Calculated properties

Calculations on a Ge dopant on a N site in wurtzite GaN [P63mc, hexagonal] (charge 0, spin 1/2, about C1 symmetry, nucleus: Ga with 4 N at 1.93 to 1.95 Å, 4.94 Å from the atom with the most spin) with HSE06 yield a ⁶⁹Ga nuclear quadrupole coupling eQV_zz/h of -4.11 MHz, an EFG asymmetry parameter η of 0.86, a net unpaired spin inside the atomic Voronoi polyhedron of 0.005 electrons, a s-orbital spin population in the atom's PAW sphere of 0.001 electrons, a Np↑ − Np↓ in the atom's PAW sphere of 0.004 electrons and an integrated d spin density inside the atomic PAW sphere of 0.001 electrons.
With PBEsol on HSE06 geometries, we obtain for a Na dopant on a Ga site in β-Ga2O3 [C2/m, monoclinic] (charge -1, spin 1/2, on the Ga site with 6 O at a mean 2.00 Å, about C1 symmetry, nucleus: Ga with 6 O at 1.94 to 2.07 Å, 4.45 Å from the atom with the most spin) a ⁶⁹Ga nuclear quadrupole coupling eQV_zz/h of 11.7 MHz and a net unpaired spin inside the atomic Voronoi polyhedron of 0.001 electrons.
With r2SCAN on HSE06 geometries, we obtain for Al on Zn's site next to a vacancy of Zn in InGaZnO4 [P2/m] (Ga and Zn ordered in rows, charge 0, spin 1/2, about C1 symmetry, nucleus: Ga with 5 O at 1.87 to 2.17 Å, 1.9 Å from the atom with the most spin) (remark: this charge is never the stable one) a ⁶⁹Ga nuclear quadrupole coupling eQV_zz/h of -10.2 MHz and a net unpaired spin inside the atomic Voronoi polyhedron of -0.009 electrons.